CCHCHCO* dissociation to CCHCHC* + O* at the (111) surface of rhodium by harmonic transition-state theory on RPBE//rev-vdW-DF2 → log10(kf/s⁻¹) at 200 °C -4.3, log10(kf/s⁻¹) at 300 °C -1.2, log10(kf/s⁻¹) at 400 °C 1.0, 300 °C reverse rate constant per site at unit coverages, log10(k/s⁻¹) -0.4
H2 dissociation (H2* → 2 H*) on Mo(321) with 5.4 preadsorbed SiCl per nm², A = 1.11 nm² by harmonic transition-state theory on rev-vdW-DF2 (remark: this method missed its lab check on clean surfaces' barriers; the layer is metastable) → log10(reaction probability per collision from the gas) at 300 °C, site blocking by the layer ignored -0.1
gaseous TeMe(vinyl)⁺, doublet, cation of: methyl(vinyl)tellurium by ωB97X-D3(BJ) → Te Hirshfeld charge 0.65 e, Hirshfeld charge on the CH₃ ligand 0.15 e, Hirshfeld charge of the vinyl ligand 0.20 e, spin population (Hirshfeld) of the tellurium atom 0.76, sum of Hirshfeld atomic spin populations over the methyl ligand 0.05, Hirshfeld spin population on the ethenyl ligand 0.20
dried amorphous SiO2, with strained, exposed Si and 1.4 free OH per nm², surface O atom (bonded to Si, and to Mo of the adsorbate; 0.9 Å below the adsorbate-free surface's top heavy atom) beside reacted Mo(NMe2)4 (split into C6H18MoN3 (on O) and C2H6N (on Si)), coverage 0.69 per nm² by r2SCAN+rVV10 (remark: one small patch, and a learned potential made the glass; the surface is metastable, as it has a lower form; other products may be lower) → d(O–Si) 1.57 angstrom, length of the O-Mo bond to the adsorbed species 2.15 angstrom
gas-phase electron-impact dissociative ionization SnBrI + e⁻ → I⁺ + SnBr + 2e⁻ by B2GP-PLYP-D3(BJ)//ωB97X-D3(BJ) (remark: not checked against measurements) → 0 K thermochemical threshold energy 13.01 eV
clean m-HfO2(001), surface Hf atom (bonded to 6 O; 0.9 Å below the adsorbate-free surface's top heavy atom) beside reacted HCl (split into Cl (on Hf) and H (on O)), areal coverage of 0.95 per square nanometer by HSE06 ΔSCF on r2SCAN+rVV10 geometries (remark: its lab check passed, but had no case like this; the surface is metastable, as it has a lower form; its calibration, in a metal, may not carry over; other products may be lower; less sure for a transition metal in a compound) → Hf 4f7/2 core-electron binding energy (CEBE) from the adsorbate-free substrate's vacuum level on a scale anchored to one measured line 22.15 eV
surface reaction Co(CH2CHCH)(CO)3_ads → Co(CO)3_ads + CH2CHCH_ads at the Co/Si-terminated (100) surface of CoSi by optB88-vdW//rev-vdW-DF2 (remark: the same calculation in rev-vdW-DF2 missed its lab check; no saddle, as the path falls straight to the products; the top lies below the separated reactants or products) → energy barrier of the proposed pathway from the adsorbed reactant -0.13 eV
thermal ALD cycle Ru(PF3)5 / purge / HCHO / purge for Ru on Ru(0001), doses: 10 Pa for 2 s then 100 Pa for 10 s, with 5 s purges by a mean-field microkinetic model on optB88-vdW//rev-vdW-DF2 (worse than guessing on published processes) (remark: this model missed its lab check; no growth of Ru, with solid C favoured; that may be false, as this functional puts deposition too far uphill; not yet steady) → net Ru gain per ALD cycle at a substrate temperature of 200 °C 0.00 atoms/nm²
non-crystalline In–Ga–Zn oxide with [In]:[Ga]:[Zn] = 2:2:1, O atom (bonded to 2 In, 1 Ga and 1 Zn; 3.92 Å from the defect) at interstitial H (charge -1; as a hydroxyl; nearest metals In at 2.6 Å, In at 2.6 Å, In at 2.8 Å, Zn at 3.1 Å and In at 3.2 Å) by r2SCAN (remark: such values missed their lab check; a learned potential made the glass; metals trap two of the electrons, and in HSE06 such forms are almost never as stable as charge +1; includes a lasting rearrangement of the glass; the sign means little, as η is near 1) → C_Q (e²qQ/h) of ¹⁷O 3.09 MHz, ηQ 0.93
Al/Ir-terminated IrAl(110) with one outermost Al atom replaced by Br, structural relaxation displaces bromine from the site by rev-vdW-DF2 → Br height above the topmost atoms of the clean surface 1.34 angstrom, off-center displacement of Br 1.67 angstrom, distance between Br and the closest Al atom 2.57 angstrom, distance between Br and the closest Ir atom 2.71 angstrom, Bader charge on Br -0.42 e, maximum host-atom displacement 0.18 angstrom
non-crystalline In–Ga–Zn oxide with [In]:[Ga]:[Zn] = 5:1:3, O atom (bonded to 3 In and 1 Zn; 3.83 Å from the defect) at interstitial H (charge +1; as a hydroxyl; nearest metals Zn at 2.3 Å, Zn at 2.6 Å, In at 2.6 Å, In at 2.6 Å and Ga at 2.8 Å) by r2SCAN (remark: not checked against measurements; a learned potential made the glass; without the cell's charged background, about 0.2 eV higher per unit of positive charge; with the core hole its sign may differ) → initial-state ΔBE(O 1s) vs. the O mean in the defect-free film 0.21 eV, initial-state chemical shift of the O 1s XPS binding energy from the same atom's defect-free value 0.17 eV
S substituting for Si at the coincidence interface of C54 TiSi2(001) with bcc Ta(110), substituting for Si 0.6 Å from the interface plane, one solute atom per 1.18 nm², matched at 6:15 surface cells, rotated by 10.7°, Ta strained by 1.6% and 0.2%, with a the shortest axis and c the longest by r2SCAN (remark: not checked against measurements; an idealized interface, with no sites tried inside the Ta) → ΔE_seg from a substitutional site in bulk TiSi2 (negative = attractive) -0.60 eV
reaction Ni(CH2CHCH2)(Cp)* → Ni(cyclo[CCHCHCHCH])(CH2CHCH2)* + H* on Al/Ni-terminated NiAl(110) precovered with 3.2 I per nm², A = 0.94 nm² by harmonic transition-state theory on RPBE//rev-vdW-DF2 (remark: the layer rearranges into a higher form than its reference, and a lower one may exist) → 300 °C reverse rate constant per site at unit coverages, log10(k/s⁻¹) 8.8
gaseous Nb(SH)5, name: pentakis(sulfanyl)niobium by ωB97X-D3(BJ) → shortest centre–ligand Nb–S bond distance 2.324 angstrom, longest Nb–S distance from the central atom to a ligand 2.391 angstrom, smallest angle subtended at niobium by two bonded sulfur atoms 79 deg, largest S–Nb–S bond angle 156 deg
polar Pca2₁ phase of HfO2 with 3.12 cat.% Sr and compensating vacancies on 1.56% of O sites, (001) thin film under +1% biaxial strain, one quasirandom Hf31SrO63 supercell by r2SCAN+rVV10 → crystal density 10.169 g/cm^3, effective polar phonon frequency 294 cm⁻¹
amorphous Al2O3 with 7.2×10¹⁴ OH/cm², reaction [C4H10Si]H* + MoCl5 → [C4H10Si]MoCl4* + HCl at a full inhibitor layer of butylsilane (bound by SiH3(nBu) + H* → SiC4H11* + H2; 2.7 per nm²), less one molecule per cell,, lateral cell area 1.11 nm², under 10 Pa of gas by transition-state theory on rev-vdW-DF2//r2SCAN+rVV10 (remark: not checked against measurements; one patch of a glass that a learned potential made; the slab has a lower form; with estimated vibrations) → log10 of the net turnover frequency in s⁻¹ at 250 °C, neglecting competing reactions -1.2, log10 of the net turnover frequency in s⁻¹ at 400 °C, neglecting competing reactions -1.1, log10 of the net turnover frequency in s⁻¹ at 550 °C, neglecting competing reactions -0.9